Computed values

Co2Al (space group Pnma) was studied in r²SCAN, where its density equals 6.79 g/cm³, its E_hull (compound itself excluded from the hull) equals 138 meV atom⁻¹, its E_coh per atom equals 4.57 eV per atom and its DOS at E_F equals 0.43 per eV per atom. AlPS4 (space group I-4) was studied in r²SCAN, where its density equals 2.26 g/cm³, its E_hull (compound itself excluded from the hull) equals 15 meV atom⁻¹ and its E_coh per atom equals 3.82 eV per atom. WGe2 (space group I4/mmm) was studied in r²SCAN, where its density equals 12.10 g/cm³, its E_coh per atom equals 5.12 eV per atom and its DOS at E_F equals 0.194 per eV per atom. Measurements on it find a density of 12.1 g/cm³ (MoSi2 type, X-ray density, Ge-rich limit of homogeneity range, X-ray powder diffraction). Within r²SCAN, CoPtBe2 (space group Fm-3m) is found to have a density of 11.24 g/cm³, an E_hull (compound itself excluded from the hull) of -50 meV atom⁻¹, an E_coh per atom of 5.06 eV per atom and a DOS at E_F of 0.22 per eV per atom. Within r2SCAN+rVV10, Ge3As6S (space group P2/m) is found to have a density of 4.59 g/cm³, an E_hull (compound itself excluded from the hull) of 26 meV atom⁻¹ and an E_coh per atom of 3.45 eV per atom. Within r2SCAN+D4, GeBi2Po2Te2 (space group R-3m) is found to have a density of 8.23 g/cm³ and an E_hull (compound itself excluded from the hull) of 22 meV atom⁻¹. Within r²SCAN, V2RuAg (space group P4/nmm) is found to have a density of 9.04 g/cm³, an E_hull (compound itself excluded from the hull) of 28 meV atom⁻¹, an E_coh per atom of 4.88 eV per atom and a DOS at E_F of 0.57 per eV per atom. SrMgPF (space group R-3m) was studied in r²SCAN, where its density equals 3.26 g/cm³, its E_hull (compound itself excluded from the hull) equals 27 meV atom⁻¹ and its E_coh per atom equals 4.23 eV per atom. Na2Fe2F7 (space group Imma) was studied in r2SCAN+U, where its density equals 3.38 g/cm³ and its E_hull (compound itself excluded from the hull) equals 16 meV atom⁻¹. SnP2S6 (space group R3) was studied in r²SCAN, where its density equals 2.87 g/cm³, its E_hull (compound itself excluded from the hull) equals -39 meV atom⁻¹ and its E_coh per atom equals 3.45 eV per atom. Within r²SCAN, BaSnSb2S6 (space group P21/m) is found to have a density of 4.43 g/cm³, an E_hull (compound itself excluded from the hull) of 114 meV atom⁻¹ and an E_coh per atom of 3.54 eV per atom. ScAlP2 (space group Pnma) was studied in r2SCAN+rVV10, where its density equals 2.76 g/cm³, its E_hull (compound itself excluded from the hull) equals 278 meV atom⁻¹ and its E_coh per atom equals 4.70 eV per atom. Within r²SCAN, LaCmAu2 (space group Pnma) is found to have a density of 12.27 g/cm³, an E_hull (compound itself excluded from the hull) of 7 meV atom⁻¹, an E_coh per atom of 4.49 eV per atom and a DOS at E_F of 0.64 per eV per atom. Within r²SCAN, CsNa2Sc2TiSe6 (space group P-3m1) is found to have a density of 4.49 g/cm³, an E_hull (compound itself excluded from the hull) of 44 meV atom⁻¹, an E_coh per atom of 4.24 eV per atom and a DOS at E_F of 0.12 per eV per atom. La2SiO4 (space group P21/c) was studied in r²SCAN, where its density equals 5.14 g/cm³, its E_hull (compound itself excluded from the hull) equals 260 meV atom⁻¹, its E_coh per atom equals 6.55 eV per atom and its DOS at E_F equals 0.23 per eV per atom. Within r2SCAN+rVV10, ScInN2 (space group P-3m1) is found to have a density of 6.55 g/cm³, an E_hull (compound itself excluded from the hull) of 79 meV atom⁻¹ and an E_coh per atom of 5.24 eV per atom. Within r²SCAN, Ag2SiO5 (space group P1) is found to have a density of 4.20 g/cm³, an E_hull (compound itself excluded from the hull) of 52 meV atom⁻¹, an E_coh per atom of 4.24 eV per atom and a DOS at E_F of 0.12 per eV per atom. SnVO2 (space group Pnnm) was studied in r2SCAN+U+rVV10, where its density equals 6.19 g/cm³ and its DOS at E_F equals 0.113 per eV per atom. Sn5C (space group P-1) was studied in r²SCAN, where its density equals 6.05 g/cm³, its E_hull (compound itself excluded from the hull) equals 384 meV atom⁻¹, its E_coh per atom equals 3.60 eV per atom and its DOS at E_F equals 0.02 per eV per atom. Within r2SCAN+rVV10, VSb3S6 (space group P21/m) is found to have a density of 4.28 g/cm³, an E_hull (compound itself excluded from the hull) of 39 meV atom⁻¹ and an E_coh per atom of 3.70 eV per atom. Within r²SCAN, CrRu4Ga2Al (space group I4mm) is found to have a density of 9.66 g/cm³, an E_hull (compound itself excluded from the hull) of 7 meV atom⁻¹, an E_coh per atom of 5.10 eV per atom and a DOS at E_F of 0.94 per eV per atom. zincblende beryllium oxide was studied in r²SCAN, where its density equals 3.04 g/cm³ and its E_coh per atom equals 6.29 eV per atom. Measurements on BeO (P63mc) find a cohesive energy of 1183.1 kJ/mol (298.15 K, enthalpy of atomisation at 298 K). Measurements on BeO (wurtzite, P63mc) find a density of 3.02 g/cm³ (ceramic, 298 K). Within r²SCAN, B1 zirconium nitride is found to have a density of 7.25 g/cm³, an E_coh per atom of 7.18 eV per atom and a DOS at E_F of 0.325 per eV per atom. In the lab, it shows a density of 7.09 g/cm³ (fcc) and a cohesive energy of 7.51 eV per atom (cubic, atomization energy from thermochemical data at 298 K). Ta3Fe3BiSb2 (space group P3m1) was studied in r²SCAN, where its density equals 12.19 g/cm³, its E_hull (compound itself excluded from the hull) equals 109 meV atom⁻¹ and its E_coh per atom equals 5.06 eV per atom.